DFT results

At the rev-vdW-DF2 level, the reaction HF* → F* + H* on Si-terminated HfSi(210) (axes b < c < a) shows a F-H bond length in the transition state (breaking bond) of 1.14 Å, an absolute value of the transition-state imaginary frequency, frozen slab of 669 1/cm, a transition-state net Bader charge of the adsorbate of -0.36 e and a ZPE correction to the forward barrier of -0.10 eV.